Simulation summary

According to HSE, Tl substituting for Sn (next to 6 Se) in Sn2Ge3SSe4 (Cm) (1 in 6) (remark: doubtful: it includes the strain energy of another functional's geometry) has a substitutional energy of -0.08 eV.
At the MS-PBEl level, Hg on the Cu site in Cu₂CdGeTe₄ (I4̄2m, #121) (sublattice concentration 1/8) (remark: doubtful: it includes the strain energy of another functional's geometry) shows a substitutional energy of 0.29 eV.